First-principles data

Crystal & Space group & Case & Functional & Result \\
\hline
NbGa3 & I4/mmm & - & PBEsol & in-plane ρλ product 52.55 10⁻¹⁶ Ω m²; product of resistivity and electron mean free path along the c direction 36.13 10⁻¹⁶ Ω m² \\
Zr2CB & P-3m1, trigonal & on the lattice of Zr2CN & r2SCAN & in-plane ρλ product 19.00 10⁻¹⁶ Ω m²; product of resistivity and electron mean free path along the c direction 6.423 10⁻¹⁶ Ω m² \\
face-centered cubic aluminum & - & +1.5% biaxial strain in the (001) plane & PBE+D4 & in-plane ρλ product 4.977 10⁻¹⁶ Ω m²; product of resistivity and electron mean free path along the c direction 5.183 10⁻¹⁶ Ω m² \\
Ta2Ag & P-3m1 & - & r2SCAN & in-plane ρλ product 14.52 10⁻¹⁶ Ω m²; product of resistivity and electron mean free path along the c direction 4.733 10⁻¹⁶ Ω m² \\
LaCu2 & P6/mmm, hexagonal & +2.4% uniaxial strain along [0001], other dimensions held & r2SCAN & in-plane ρλ product 10.12 10⁻¹⁶ Ω m²; product of resistivity and electron mean free path along the c direction 16.11 10⁻¹⁶ Ω m²; strain energy per atom 2.688 meV per atom; uniaxial stress σ (positive in tension) 1.825 GPa \\
face-centered cubic iridium & - & -1.5% biaxial strain in the (001) plane & PBE & in-plane ρλ product 3.755 10⁻¹⁶ Ω m²; product of resistivity and electron mean free path along the c direction 3.471 10⁻¹⁶ Ω m²; strain energy per atom 12.25 meV per atom; half-trace of the in-plane stress tensor (compression negative) -9.539 GPa \\
RhCuAl2 & P4/mmm, tetragonal & - & r2SCAN & in-plane ρλ product 15.58 10⁻¹⁶ Ω m²; product of resistivity and electron mean free path along the c direction 7.654 10⁻¹⁶ Ω m² \\
rock-salt HfN & Fm-3m & +3% uniaxial strain along [001] & PBEsol & in-plane ρλ product 6.455 10⁻¹⁶ Ω m²; product of resistivity and electron mean free path along the c direction 6.976 10⁻¹⁶ Ω m²; strain energy per atom 16.79 meV per atom; uniaxial stress σ (positive in tension) 15.13 GPa \\
WAlN2 & P3m1, trigonal & - & r2SCAN & in-plane ρλ product 15.99 10⁻¹⁶ Ω m²; product of resistivity and electron mean free path along the c direction 7.796 10⁻¹⁶ Ω m² \\
hcp Mg & P63/mmc & at 4 GPa & RPBE & in-plane ρλ product 10.46 10⁻¹⁶ Ω m²; product of resistivity and electron mean free path along the c direction 9.223 10⁻¹⁶ Ω m² \\
fcc platinum & - & +3% biaxial strain in the (001) plane, other dimensions held & PBE & in-plane ρλ product 3.823 10⁻¹⁶ Ω m²; product of resistivity and electron mean free path along the c direction 3.713 10⁻¹⁶ Ω m²; strain energy per atom 41.35 meV per atom; half-trace of the in-plane stress tensor (compression negative) 13.08 GPa \\
Hf2CO & P-3m1, trigonal & on the lattice of Hf2CN & PBEsol & in-plane ρλ product 30.38 10⁻¹⁶ Ω m²; product of resistivity and electron mean free path along the c direction 11.47 10⁻¹⁶ Ω m² \\
L10 AuCu & - & +1.5% biaxial strain in the (001) plane, other dimensions held & r2SCAN & in-plane ρλ product 7.467 10⁻¹⁶ Ω m²; product of resistivity and electron mean free path along the c direction 8.961 10⁻¹⁶ Ω m² \\
TaNbN & P4/nmm & - & PBEsol & in-plane ρλ product 6.844 10⁻¹⁶ Ω m²; product of resistivity and electron mean free path along the c direction 29.56 10⁻¹⁶ Ω m²; isotropic Poisson ratio (VRH) 0.311; longitudinal acoustic velocity (polycrystalline average) 5.887 km s⁻¹; polycrystalline transverse sound velocity 3.084 km s⁻¹; Debye temperature from elastic constants 438.4 K \\
β-tin & - & +0.8% biaxial strain in the (001) plane & WC & in-plane ρλ product 7.996 10⁻¹⁶ Ω m²; product of resistivity and electron mean free path along the c direction 9.286 10⁻¹⁶ Ω m²; half-trace of the in-plane stress tensor (compression negative) 0.701 GPa \\
gamma-MoC & P-6m2 & at 20 GPa & PBE & in-plane ρλ product 14.98 10⁻¹⁶ Ω m²; product of resistivity and electron mean free path along the c direction 18.16 10⁻¹⁶ Ω m² \\
TaRuN & P4/nmm, tetragonal & - & PBEsol & in-plane ρλ product 6.659 10⁻¹⁶ Ω m²; product of resistivity and electron mean free path along the c direction 25.00 10⁻¹⁶ Ω m²; isotropic Poisson ratio (VRH) 0.274; longitudinal acoustic velocity (polycrystalline average) 6.271 km s⁻¹; polycrystalline transverse sound velocity 3.497 km s⁻¹; Debye temperature from elastic constants 509.6 K \\
Ti2Ag & I4/mmm, tetragonal & -1.5% biaxial strain in the (001) plane & PBEsol & in-plane ρλ product 12.65 10⁻¹⁶ Ω m²; product of resistivity and electron mean free path along the c direction 10.38 10⁻¹⁶ Ω m²; strain energy per atom 2.032 meV per atom; half-trace of the in-plane stress tensor (compression negative) -1.234 GPa \\
bcc tantalum & - & +0.5% biaxial strain in the (001) plane & PBE & in-plane ρλ product 4.197 10⁻¹⁶ Ω m²; product of resistivity and electron mean free path along the c direction 4.099 10⁻¹⁶ Ω m² \\
tungsten & Im-3m, cubic & -1% biaxial strain in the (001) plane & PBEsol & in-plane ρλ product 7.628 10⁻¹⁶ Ω m²; product of resistivity and electron mean free path along the c direction 7.888 10⁻¹⁶ Ω m²; strain energy per atom 5.651 meV per atom; half-trace of the in-plane stress tensor (compression negative) -6.102 GPa \\
Hf2Au & I4/mmm, tetragonal & +2.4% biaxial strain in the (001) plane & r2SCAN & in-plane ρλ product 19.85 10⁻¹⁶ Ω m²; product of resistivity and electron mean free path along the c direction 33.45 10⁻¹⁶ Ω m²; strain energy per atom 11.02 meV per atom; half-trace of the in-plane stress tensor (compression negative) 3.418 GPa \\
fcc copper & - & +0.8% biaxial strain in the (001) plane & r2SCAN & in-plane ρλ product 6.576 10⁻¹⁶ Ω m²; product of resistivity and electron mean free path along the c direction 6.630 10⁻¹⁶ Ω m²; strain energy per atom 0.409 meV per atom; half-trace of the in-plane stress tensor (compression negative) 0.858 GPa \\
AlB2-type ScB2 & P6/mmm & - & r2SCAN & in-plane ρλ product 9.985 10⁻¹⁶ Ω m²; product of resistivity and electron mean free path along the c direction 11.97 10⁻¹⁶ Ω m² \\
gamma titanium aluminide & - & +3% biaxial strain in the (001) plane, other dimensions held & PBE & in-plane ρλ product 8.671 10⁻¹⁶ Ω m²; product of resistivity and electron mean free path along the c direction 10.87 10⁻¹⁶ Ω m²; strain energy per atom 22.16 meV per atom; half-trace of the in-plane stress tensor (compression negative) 6.808 GPa \\